First-principles data

[DFT-PBE] Mg2AgCuAs2 [P-4m2], P replacing As (P_As), site fraction 1/8: lattice constant a = 4.044 Å, lattice constant c = 6.620 Å, mean distance from the doped site to its 9 nearest neighbours = 2.724 Å, change in volume per atom = -1.004 %
[DFT-PBEsol] MgTa2O6 [P4_2/mnm], Zr replacing Ta (Zr_Ta), Zr doping level: 25%: lattice constant a = 4.758 Å, lattice constant c = 9.300 Å, mean distance from the doped site to its 6 nearest neighbours = 2.086 Å, change in volume per atom = 2.560 %
[DFT (LDA)] Mg3S2Se [P-3m1], As replacing Se (As_Se), site fraction 1/4: lattice constant a = 3.668 Å, lattice constant c = 9.178 Å, mean distance from the doped site to its 6 nearest neighbours = 2.669 Å, change in volume per atom = 0.136 %
[DFT-PBEsol] NbC [F-43m]: lattice constant a = 4.800 Å, density = 6.300 g/cm³, mean distance to the nearest neighbour = 2.079 Å, shortest distance between two atoms = 2.079 Å; vs expt.: NbC (NaCl type, Fm-3m): density = 7.79 g/cm³ (X-ray density)
[DFT-PBEsol] SnSi5Ge6 [P3m1]: lattice constant a = 3.987 Å, lattice constant c = 19.58 Å
[DFT-r2SCAN] In2AlN2P [Cm]: lattice constant a = 13.16 Å, lattice constant b = 3.671 Å, lattice constant c = 8.699 Å, density = 5.178 g/cm³, mean distance to the nearest neighbour = 2.080 Å, β of the conventional cell = 105.5 °
[DFT-r2SCAN] Ge7Si5 [P1], As replacing Ge (As_Ge) (next to 3 Ge and 1 Si), site fraction 1/21: lattice constant a = 5.572 Å, lattice constant b = 6.814 Å, lattice constant c = 7.879 Å, mean distance from the doped site to its 4 nearest neighbours = 2.484 Å, change in volume per atom = 0.037 %
[DFT-PBEsol] EuGaAl2As [P3m1], Fe substituting for Al (7-fold site), 1 in 12: lattice constant a = 4.158 Å, lattice constant c = 7.105 Å, mean distance from the doped site to its 7 nearest neighbours = 2.529 Å, change in volume per atom = -1.424 %
[DFT-PBEsol] TaMoCo2 [Cmmm]: lattice constant a = 5.348 Å, lattice constant b = 7.248 Å, lattice constant c = 2.693 Å
[DFT-PBE] Hf2Zr2NbN5 [R3m], Ti replacing Zr (Ti_Zr) (site 2 of 2), Ti doping level: 16.7%: lattice constant a = 3.202 Å, lattice constant c = 39.08 Å, mean distance from the doped site to its 6 nearest neighbours = 2.241 Å, change in volume per atom = -1.255 %
[DFT-PBEsol] Cd2Zn3Te5 [I-4m2], I replacing Te (I_Te) (site 2 of 3), I doping level: 10%: lattice constant a = 4.434 Å, lattice constant c = 31.72 Å, mean distance from the doped site to its 4 nearest neighbours = 2.915 Å, change in volume per atom = 2.754 %
[DFT-r2SCAN] HCdOCl [P6_3mc]: lattice constant a = 3.687 Å, lattice constant c = 10.27 Å; vs expt.: a = 3.67, c = 10.29 Å (E0_3 type)